Calculated properties

## Au2CuSn3 (P6_322)
r²SCAN results
atomic volume: 22 A^3/atom

## Zr4C2O (C2/m)
SevenNet-l3i5 (machine-learned potential) results
atomic volume: 14 A^3/atom

## Ti2TaCo3 (P4/mmm)
r²SCAN results
atomic volume: 13 A^3/atom

## In2STe2 (Imm2)
GGA-PBEsol results
atomic volume: 32 A^3/atom

## SrAuZn (Pnma)
PET-OMat-S (machine-learned potential) results
atomic volume: 24 A^3/atom

## TaNbC2 (P4/mmm)
GGA-PBEsol results
atomic volume: 11 A^3/atom

## CoCuAu4Sn8 (P-1)
GGA-PBEsol results
atomic volume: 22 A^3/atom

## Cd2Si (Fm-3m)
DFT-LDA results
atomic volume: 21 A^3/atom